Calculated properties

formula; symmetry; case; functional; remark; result; experiment
lead copper platinum oxide PbCuPt2O6; Cmmm; in the unit cell of PbPdPt2O6; DFT-PBEsol; -; "electron spin polarization in an energy window around E_F -29.63 %; maximum atom-resolved spin moment 0.250 Bohr magnetons"; -
yttrium gallium garnet (Ga5Y3O12); -; -; SevenNet-0 (machine-learned potential); -; bulk modulus 152 GPa; bulk modulus 175 GPa (garnet, single crystal, from measured elastic constants, Brillouin scattering)
yttrium fluoride YF3; P6_3/mmc; -; DFT-PBEsol; -; calculated bandgap energy 7.47 eV; -
intermetallic LiSc4Ru2; R-3m; -; rVV10; doubtful: it includes the strain energy of another functional's geometry; ΔE_f -0.32 eV/atom; -
C2H6Cl5SeTa; Cmc2_1; -; ωB97X; -; calculated lowest direct bandgap 8.171 eV; -
ordered In0.5Al0.5Te; I4/mcm; -; TPSS; -; ΔE_f -0.40 eV/atom; -
Cd2GeSe4; I-42m; -; MACE-MPA-0 (machine-learned potential); -; V/N 30.0 A^3/atom; -
Hg3Pb2SeTe4; Immm; -; DFT-PBEsol; -; V/N 28.7 A^3/atom; -
Cd2AgCu3Si2Se4Te4; C2; in the unit cell of Cu3AgCd2Si2S4Te4; hybrid DFT (HSE06); -; calculated lowest direct bandgap 1.255 eV; -
ZrPt2Ga; P42/mmc; -; DFT (r2SCAN); -; "density ρ 13.72 g cm⁻³; average nearest-neighbor distance ⟨d_NN⟩ 2.726 Å; lattice parameter a 6.843 Å; c-axis lattice parameter 5.698 Å; average Ga-site bond length (first coordination sphere) 2.874 Å"; -
gold tin antimonide AuSnSb; F-43m; -; MS2; -; ⟨v_F⟩ 6.703 10⁵ m/s; -
In6N5As; P31m; -2.4% uniaxial strain parallel to [11-20]; hybrid DFT (HSE06); -; calculated lowest direct bandgap 0.273 eV; -
Be2HgCdMg4Se8; Pm; -; PET-MAD-S 1.6 (machine-learned potential); -; "isotropic shear modulus μ (Hill approximation) 19.01 GPa; isotropic Young's modulus in the Voigt–Reuss–Hill (VRH) scheme 50.62 GPa; Poisson's ratio (Hill) 0.331; aggregate compressional wave velocity V_P 4.113 km s⁻¹; polycrystalline shear wave velocity 2.066 km s⁻¹; θ_D from elastic constants 236.9 K"; -
PbSnZnSe3; I4mm; -; HSEsol+SOC; -; average DOS within approximately ±0.2 eV of the Fermi level 0.074 states/eV per atom; -
silver nickel lead oxide Ag2NiPbO4; P2/m; -; hybrid DFT (HSE06); not the ground state; ΔE_f -0.71 eV/atom; -
Zn5BeS4Te2; R3; -; evGW0@r2SCAN; -; calculated bandgap energy 2.60 eV; -